First-principles data

Formula  Space group  Case  Theory  Result
tetragonal BaTiO3  -  uniaxial [001] strain of -0.5%  PBE  strain energy 0.119 meV/atom; σ_uniaxial (tensile > 0) -0.312 GPa
Ge2STe  Pm  -1.6% biaxial strain in the (100) plane  PET-OMat-S (machine-learned potential)  strain energy 1.572 meV/atom; mean in-plane stress (negative in compression) -0.418 GPa